First-principles data

Zn₃Pt₁₂Ge (space group No. 123); r2SCAN meta-GGA (remark: metallic, and in good metals electrons carry most of the heat); ratio of bulk to shear moduli (K/G) 3.23; P-wave velocity VP 4.26 km/s; shear wave velocity 2.00 km/s; mean sound velocity vm 2.25 km/s; Debye temperature θD 272 K; minimal lattice thermal conductivity (k_min) 0.76 W m-1 K-1
BaEu2CoO5 (space group Immm); r2SCAN+U; ratio of bulk to shear moduli (K/G) 2.22; P-wave velocity VP 5.30 km/s; shear wave velocity 2.81 km/s; mean sound velocity vm 3.14 km/s; Debye temperature θD 385 K; minimal lattice thermal conductivity (k_min) 1.0 W m-1 K-1
Zr₄BS₃ (space group No. 65); r2SCAN meta-GGA (remark: metallic, and in good metals electrons carry most of the heat); ratio of bulk to shear moduli (K/G) 1.85; P-wave velocity VP 6.33 km/s; shear wave velocity 3.55 km/s; mean sound velocity vm 3.95 km/s; Debye temperature θD 453 K; minimal lattice thermal conductivity (k_min) 1.1 W m-1 K-1
BaLaMg2Ni (space group P4/mmm); r2SCAN meta-GGA (remark: metallic, and in good metals electrons carry most of the heat); ratio of bulk to shear moduli (K/G) 1.59; P-wave velocity VP 3.84 km/s; shear wave velocity 2.25 km/s; mean sound velocity vm 2.49 km/s; Debye temperature θD 241 K; minimal lattice thermal conductivity (k_min) 0.49 W m-1 K-1
KNpS₂O₈ (space group No. 2); r2SCAN meta-GGA; ratio of bulk to shear moduli (K/G) 1.97; P-wave velocity VP 4.27 km/s; shear wave velocity 2.35 km/s; mean sound velocity vm 2.62 km/s; Debye temperature θD 329 K; minimal lattice thermal conductivity (k_min) 0.89 W m-1 K-1
Ca2Ni5Ga4 (space group Fmmm); r2SCAN meta-GGA (remark: metallic, and in good metals electrons carry most of the heat); ratio of bulk to shear moduli (K/G) 2.18; P-wave velocity VP 5.11 km/s; shear wave velocity 2.73 km/s; mean sound velocity vm 3.05 km/s; Debye temperature θD 360 K; minimal lattice thermal conductivity (k_min) 0.93 W m-1 K-1
MnBaSiSe₄ (space group No. 11); r2SCAN+rVV10; ratio of bulk to shear moduli (K/G) 1.93; P-wave velocity VP 3.53 km/s; shear wave velocity 1.95 km/s; mean sound velocity vm 2.17 km/s; Debye temperature θD 217 K; minimal lattice thermal conductivity (k_min) 0.47 W m-1 K-1
Zn₅NiSc (space group No. 123); r2SCAN meta-GGA (remark: metallic, and in good metals electrons carry most of the heat); ratio of bulk to shear moduli (K/G) 2.08; P-wave velocity VP 4.85 km/s; shear wave velocity 2.62 km/s; mean sound velocity vm 2.93 km/s; Debye temperature θD 350 K; minimal lattice thermal conductivity (k_min) 0.90 W m-1 K-1
ZrFeBa₂O₆ (space group No. 225); r2SCAN+U (remark: metallic, and in good metals electrons carry most of the heat); ratio of bulk to shear moduli (K/G) 2.21; P-wave velocity VP 6.19 km/s; shear wave velocity 3.29 km/s; mean sound velocity vm 3.67 km/s; Debye temperature θD 459 K; minimal lattice thermal conductivity (k_min) 1.2 W m-1 K-1
In₄ZnSr (space group No. 63); r2SCAN meta-GGA (remark: metallic, and in good metals electrons carry most of the heat); ratio of bulk to shear moduli (K/G) 2.96; P-wave velocity VP 3.10 km/s; shear wave velocity 1.49 km/s; mean sound velocity vm 1.68 km/s; Debye temperature θD 169 K; minimal lattice thermal conductivity (k_min) 0.39 W m-1 K-1
Sr2AgAu (space group P21/m); r2SCAN meta-GGA (remark: metallic, and in good metals electrons carry most of the heat); ratio of bulk to shear moduli (K/G) 2.15; P-wave velocity VP 2.99 km/s; shear wave velocity 1.60 km/s; mean sound velocity vm 1.79 km/s; Debye temperature θD 171 K; minimal lattice thermal conductivity (k_min) 0.35 W m-1 K-1
Lu2TiO5 (space group Pnma); r2SCAN meta-GGA; ratio of bulk to shear moduli (K/G) 2.08; P-wave velocity VP 5.75 km/s; shear wave velocity 3.11 km/s; mean sound velocity vm 3.48 km/s; Debye temperature θD 443 K; minimal lattice thermal conductivity (k_min) 1.2 W m-1 K-1
AgHf₂Mg (space group No. 99); r2SCAN meta-GGA (remark: metallic, and in good metals electrons carry most of the heat); ratio of bulk to shear moduli (K/G) 1.67; P-wave velocity VP 3.98 km/s; shear wave velocity 2.30 km/s; mean sound velocity vm 2.55 km/s; Debye temperature θD 277 K; minimal lattice thermal conductivity (k_min) 0.64 W m-1 K-1
InBaGe₂S₆ (space group No. 15); r2SCAN+rVV10 (remark: metallic, and in good metals electrons carry most of the heat); ratio of bulk to shear moduli (K/G) 3.09; P-wave velocity VP 4.15 km/s; shear wave velocity 1.97 km/s; mean sound velocity vm 2.22 km/s; Debye temperature θD 228 K; minimal lattice thermal conductivity (k_min) 0.53 W m-1 K-1
Ca2GaIrO6 (space group C2/m); r2SCAN meta-GGA; ratio of bulk to shear moduli (K/G) 2.81; P-wave velocity VP 6.48 km/s; shear wave velocity 3.18 km/s; mean sound velocity vm 3.57 km/s; Debye temperature θD 475 K; minimal lattice thermal conductivity (k_min) 1.4 W m-1 K-1
Ta₂AlO₆ (space group No. 136); r2SCAN meta-GGA; ratio of bulk to shear moduli (K/G) 1.98; P-wave velocity VP 7.20 km/s; shear wave velocity 3.96 km/s; mean sound velocity vm 4.41 km/s; Debye temperature θD 596 K; minimal lattice thermal conductivity (k_min) 1.7 W m-1 K-1
Sr₆Li₂₃ (space group No. 225); r2SCAN meta-GGA (remark: metallic, and in good metals electrons carry most of the heat); ratio of bulk to shear moduli (K/G) 2.06; P-wave velocity VP 4.00 km/s; shear wave velocity 2.17 km/s; mean sound velocity vm 2.42 km/s; Debye temperature θD 235 K; minimal lattice thermal conductivity (k_min) 0.49 W m-1 K-1
Ca2Pt7Al12 (space group P-6); r2SCAN meta-GGA (remark: metallic, and in good metals electrons carry most of the heat); ratio of bulk to shear moduli (K/G) 2.71; P-wave velocity VP 4.81 km/s; shear wave velocity 2.39 km/s; mean sound velocity vm 2.68 km/s; Debye temperature θD 311 K; minimal lattice thermal conductivity (k_min) 0.81 W m-1 K-1
Cu₂AgSbTe₄ (space group No. 121); r2SCAN+rVV10; ratio of bulk to shear moduli (K/G) 2.98; P-wave velocity VP 3.51 km/s; shear wave velocity 1.69 km/s; mean sound velocity vm 1.90 km/s; Debye temperature θD 184 K; minimal lattice thermal conductivity (k_min) 0.41 W m-1 K-1
Ti₄La₃BaO₁₂ (space group No. 1); r2SCAN+U; ratio of bulk to shear moduli (K/G) 2.15; P-wave velocity VP 6.60 km/s; shear wave velocity 3.54 km/s; mean sound velocity vm 3.95 km/s; Debye temperature θD 504 K; minimal lattice thermal conductivity (k_min) 1.4 W m-1 K-1
NiMg₂Sc₂ (space group No. 139); r2SCAN meta-GGA (remark: metallic, and in good metals electrons carry most of the heat); ratio of bulk to shear moduli (K/G) 1.84; P-wave velocity VP 5.63 km/s; shear wave velocity 3.16 km/s; mean sound velocity vm 3.52 km/s; Debye temperature θD 385 K; minimal lattice thermal conductivity (k_min) 0.90 W m-1 K-1
Cu₂MgY₂ (space group No. 65); r2SCAN meta-GGA (remark: metallic, and in good metals electrons carry most of the heat); ratio of bulk to shear moduli (K/G) 3.03; P-wave velocity VP 4.13 km/s; shear wave velocity 1.98 km/s; mean sound velocity vm 2.22 km/s; Debye temperature θD 237 K; minimal lattice thermal conductivity (k_min) 0.57 W m-1 K-1
C₁₂H₁₀N₂S₂Sn (space group No. 2); r2SCAN+rVV10; ratio of bulk to shear moduli (K/G) 2.10; P-wave velocity VP 3.12 km/s; shear wave velocity 1.68 km/s; mean sound velocity vm 1.88 km/s; Debye temperature θD 249 K; minimal lattice thermal conductivity (k_min) 0.71 W m-1 K-1
La₄SbAsS₂ (space group No. 10); r2SCAN+rVV10 (remark: metallic, and in good metals electrons carry most of the heat); ratio of bulk to shear moduli (K/G) 1.77; P-wave velocity VP 4.66 km/s; shear wave velocity 2.65 km/s; mean sound velocity vm 2.94 km/s; Debye temperature θD 287 K; minimal lattice thermal conductivity (k_min) 0.59 W m-1 K-1
rock-salt thulium antimonide; r2SCAN+rVV10 (remark: metallic, and in good metals electrons carry most of the heat); ratio of bulk to shear moduli (K/G) 1.55; P-wave velocity VP 3.88 km/s; shear wave velocity 2.29 km/s; mean sound velocity vm 2.53 km/s; Debye temperature θD 248 K; minimal lattice thermal conductivity (k_min) 0.51 W m-1 K-1 [experiment: Debye temperature = 237 K]
InScBa₂O₆ (space group No. 225); r2SCAN meta-GGA (remark: metallic, and in good metals electrons carry most of the heat); ratio of bulk to shear moduli (K/G) 2.44; P-wave velocity VP 5.59 km/s; shear wave velocity 2.87 km/s; mean sound velocity vm 3.22 km/s; Debye temperature θD 390 K; minimal lattice thermal conductivity (k_min) 1.0 W m-1 K-1
Nb3Br8 (space group P-3m1); r2SCAN+rVV10; ratio of bulk to shear moduli (K/G) 1.73; P-wave velocity VP 3.26 km/s; shear wave velocity 1.86 km/s; mean sound velocity vm 2.07 km/s; Debye temperature θD 209 K; minimal lattice thermal conductivity (k_min) 0.45 W m-1 K-1
CoGa (space group C2/m); r2SCAN meta-GGA (remark: metallic, and in good metals electrons carry most of the heat); ratio of bulk to shear moduli (K/G) 2.19; P-wave velocity VP 5.30 km/s; shear wave velocity 2.82 km/s; mean sound velocity vm 3.15 km/s; Debye temperature θD 411 K; minimal lattice thermal conductivity (k_min) 1.2 W m-1 K-1
ZnBaOSe (space group No. 156); r2SCAN meta-GGA; ratio of bulk to shear moduli (K/G) 2.52; P-wave velocity VP 4.01 km/s; shear wave velocity 2.04 km/s; mean sound velocity vm 2.29 km/s; Debye temperature θD 240 K; minimal lattice thermal conductivity (k_min) 0.56 W m-1 K-1
Ni3Cu (space group C2/m); r2SCAN meta-GGA (remark: metallic, and in good metals electrons carry most of the heat); ratio of bulk to shear moduli (K/G) 2.28; P-wave velocity VP 5.90 km/s; shear wave velocity 3.10 km/s; mean sound velocity vm 3.47 km/s; Debye temperature θD 468 K; minimal lattice thermal conductivity (k_min) 1.4 W m-1 K-1
AuIr₃La₆ (space group No. 11); r2SCAN meta-GGA (remark: metallic, and in good metals electrons carry most of the heat); ratio of bulk to shear moduli (K/G) 3.43; P-wave velocity VP 2.87 km/s; shear wave velocity 1.32 km/s; mean sound velocity vm 1.48 km/s; Debye temperature θD 142 K; minimal lattice thermal conductivity (k_min) 0.32 W m-1 K-1
Sr6YMn(BO3)6 (space group P-1); r2SCAN+U; ratio of bulk to shear moduli (K/G) 1.87; P-wave velocity VP 5.87 km/s; shear wave velocity 3.28 km/s; mean sound velocity vm 3.65 km/s; Debye temperature θD 471 K; minimal lattice thermal conductivity (k_min) 1.3 W m-1 K-1